Calculated properties

| formula | symmetry | theory | result |
|---|---|---|---|
| Zr₂Ca₂BaO₇ | No. 44 | r2SCAN shifted to the HSE06 gap | refractive index at 589 nm (along a) 2.01; refractive index at 589 nm (along b) 1.97; refractive index at 589 nm (along c) 2.00 |
| C₂₄H₂₄I₂S₂Si₂ | No. 2 | r2SCAN+rVV10 shifted to the HSE06 gap | refractive index at 589 nm (at 19° from b) 1.64; refractive index at 589 nm (at 24° from c) 2.09; refractive index at 589 nm (at 35° from a) 2.71 |
| ZnIn2Se3S | P1 | r2SCAN+rVV10 shifted to the HSE06 gap | refractive index at 589 nm (at 62° from b) 2.77; refractive index at 589 nm (at 21° from c) 2.91; refractive index at 589 nm (at 45° from b) 2.93 |
| RaSiN₂ | No. 64 | r2SCAN shifted to the HSE06 gap | refractive index at 589 nm (along a) 2.25; refractive index at 589 nm (along b) 2.24; refractive index at 589 nm (along c) 2.23 |
| PtSrGeO₅ | No. 15 | r2SCAN shifted to the HSE06 gap | refractive index at 589 nm (at 7° from c) 2.37; refractive index at 589 nm (along b) 2.46; refractive index at 589 nm (nearly perpendicular to the bc plane) 2.50 |
| MnLaBa₂Te₅ | No. 36 | r2SCAN+rVV10 shifted to the HSE06 gap | refractive index at 589 nm (along a) 2.81; refractive index at 589 nm (along b) 2.00; refractive index at 589 nm (along c) 2.46 |
| SnBi₂Cs₂S₆ | No. 12 | r2SCAN+rVV10 shifted to the HSE06 gap | refractive index at 589 nm (perpendicular to the ab plane) 2.61; refractive index at 589 nm (along a) 2.96; refractive index at 589 nm (along b) 2.97 |
| In₂CaS₄ | No. 63 | r2SCAN shifted to the HSE06 gap | refractive index at 589 nm (along a) 3.02; refractive index at 589 nm (along b) 2.82; refractive index at 589 nm (along c) 2.98 |
| Tl₂TeSe₄ | No. 12 | r2SCAN+rVV10 shifted to the HSE06 gap | refractive index at 589 nm (nearly perpendicular to the bc plane) 3.46; refractive index at 589 nm (along b) 4.21; refractive index at 589 nm (at 5° from c) 4.63 |
| AuSb₂Xe₂F₁₂ | No. 2 | r2SCAN+rVV10 shifted to the HSE06 gap | refractive index at 589 nm (at 38° from b) 1.60; refractive index at 589 nm (nearly perpendicular to the bc plane) 1.68; refractive index at 589 nm (at 35° from c) 1.94 |
| C₁₄H₁₁BrN₂O₄ | No. 2 | r2SCAN+rVV10 shifted to the HSE06 gap | refractive index at 589 nm (at 32° from b) 1.55; refractive index at 589 nm (at 26° from c) 2.15; refractive index at 589 nm (at 33° from a) 2.32 |
| FeKSe₂ | No. 15 | r2SCAN+rVV10 shifted to the HSE06 gap | refractive index at 589 nm (along b) 2.72; refractive index at 589 nm (at 49° from a) 2.86; refractive index at 589 nm (at 25° from c) 3.17 |
| orthorhombic BiSbSe₃ | No. 62 | r2SCAN+rVV10 shifted to the HSE06 gap | refractive index at 589 nm (along a) 4.33; refractive index at 589 nm (along b) 5.82; refractive index at 589 nm (along c) 5.13 |
| Ni₆LiO₆F | No. 139 | r2SCAN+U shifted to the HSE06 gap | refractive index at 589 nm (across c) 2.16; refractive index at 589 nm (along c) 2.10 |
| BaAgInSe3 | P21/m | r2SCAN+rVV10 shifted to the HSE06 gap | refractive index at 589 nm (along b) 3.03; refractive index at 589 nm (at 14° from a) 3.08; refractive index at 589 nm (at 29° from c) 3.21 |
| Sr2ZnF6 | Cmce | r2SCAN shifted to the HSE06 gap | refractive index at 589 nm (along a) 1.49; refractive index at 589 nm (along b) 1.49; refractive index at 589 nm (along c) 1.51 |
| TeS₂O₈ | No. 12 | r2SCAN+rVV10 shifted to the HSE06 gap | refractive index at 589 nm (along b) 1.82; refractive index at 589 nm (at 44° from c) 2.05; refractive index at 589 nm (at 31° from a) 2.22 |
| ZrSeS | No. 186 | r2SCAN+rVV10 shifted to the HSE06 gap | refractive index at 589 nm (across c) 4.56; refractive index at 589 nm (along c) 3.04 |
| Ag₂PdS₂O₈ | No. 2 | r2SCAN shifted to the HSE06 gap | refractive index at 589 nm (at 23° from c) 1.74; refractive index at 589 nm (at 23° from b) 1.93; refractive index at 589 nm (at 44° from a) 2.06 |
| PaCs₂I₅Br | No. 107 | r2SCAN+rVV10 shifted to the HSE06 gap | refractive index at 589 nm (across c) 1.90; refractive index at 589 nm (along c) 1.88 |
| MoYBa₂O₆ | No. 14 | r2SCAN+U shifted to the HSE06 gap | refractive index at 589 nm (perpendicular to the ab plane) 1.36; refractive index at 589 nm (along a) 1.86; refractive index at 589 nm (along b) 1.87 |
| C₁₃H₇F₆N₅ | No. 15 | r2SCAN+rVV10 shifted to the HSE06 gap | refractive index at 589 nm (at 30° from c) 1.48; refractive index at 589 nm (along b) 1.85; refractive index at 589 nm (at 53° from a) 2.00 |
| C8H12FN7O3 | P-1 | r2SCAN+rVV10 shifted to the HSE06 gap | refractive index at 589 nm (at 48° from c) 1.48; refractive index at 589 nm (at 51° from c) 1.92; refractive index at 589 nm (at 28° from b) 1.98 |
| Cu2GeS3 | Cmc21 | r2SCAN shifted to the HSE06 gap | refractive index at 589 nm (along a) 3.47; refractive index at 589 nm (along b) 3.46; refractive index at 589 nm (along c) 3.67 |
| KSb₄F₁₃ | No. 87 | r2SCAN+rVV10 shifted to the HSE06 gap | refractive index at 589 nm (across c) 1.69; refractive index at 589 nm (along c) 1.71 |
| NaGd(SO4)2·H2O | P3221 | r2SCAN shifted to the HSE06 gap | refractive index at 589 nm (across c) 1.56; refractive index at 589 nm (along c) 1.59 |
| Ta₂BiO₆F | No. 74 | r2SCAN shifted to the HSE06 gap with spin–orbit coupling | refractive index at 589 nm (along a) 2.30; refractive index at 589 nm (along b) 2.27; refractive index at 589 nm (along c) 2.23 |
| PbYF5 | C2/c | r2SCAN shifted to the HSE06 gap with spin–orbit coupling | refractive index at 589 nm (at 41° from a) 1.73; refractive index at 589 nm (along b) 1.74; refractive index at 589 nm (at 44° from c) 1.75 |
| WNa₃RbO₅ | No. 12 | r2SCAN shifted to the HSE06 gap | refractive index at 589 nm (along b) 1.75; refractive index at 589 nm (perpendicular to the ab plane) 1.75; refractive index at 589 nm (along a) 1.87 |
| In2SiF6 | P-3m1 | r2SCAN shifted to the HSE06 gap | refractive index at 589 nm (across c) 1.84; refractive index at 589 nm (along c) 1.82 |
| BiLaNa₂O₄ | No. 10 | r2SCAN shifted to the HSE06 gap | refractive index at 589 nm (perpendicular to the bc plane) 2.08; refractive index at 589 nm (along b) 2.24; refractive index at 589 nm (along c) 2.25 |
| GdNHBr | P63mc | r2SCAN+rVV10 shifted to the HSE06 gap | refractive index at 589 nm (across c) 2.11; refractive index at 589 nm (along c) 1.99 |